Calculated properties

* 2H-AlN, substitutional scandium on the aluminum site neighboring substitutional carbon on the nitrogen site, charge 0, spin 1/2, about C3v symmetry, nucleus: Al with 3 N at 1.88 to 1.90 Å and 1 C at 1.95 Å, 1.95 Å from the atom with the most spin, mean of 3 alike: DFT-HSE06 aluminum-27 nuclear quadrupole coupling eQV_zz/h 3.07 MHz, quadrupole asymmetry parameter 0.73, atomic spin population (Voronoi partitioning) 0.007 electrons, PAW-sphere s spin population of the atom -0.003 electrons, integrated p spin density inside the atomic PAW sphere -0.003 electrons, atomic d spin population ρd (PAW sphere) 0.006 electrons
* alpha-Al₂O₃ (R3̄c, rhombohedral), interstitial hydrogen neighboring substitutional zinc on the aluminum site, charge +1, spin 1/2, about C1 symmetry, nucleus: Al with 6 O at 1.83 to 2.11 Å, 1.98 Å from the atom with the most spin: r2SCAN on HSE06 geometries aluminum-27 nuclear quadrupole coupling eQV_zz/h 5.74 MHz, atomic spin population (Voronoi partitioning) -0.005 electrons